{"formula": "thermally activated atomic layer deposition of Ir on iridium (111) from Ir(hexafluoroacetylacetonato)(CO)2, O2 and NH3 dosed in that order", "case": "doses: 10 Pa for 2 s then 100 Pa for 10 s then 100 Pa for 10 s, with 5 s purges, hfac: hexafluoroacetylacetonate", "xc": "a mean-field microkinetic model on optB88-vdW//rev-vdW-DF2 (worse than guessing on published processes)", "remark": "this model missed its lab check; the model has no sink for the precursor's carbon, so any that stays limits growth; no sign that the precursor is stable; near this end, the outcome rests on a by-product's vapour pressure, which is very unsure", "top of the ALD temperature window over a 50 to 400 °C sweep [°C]": 400}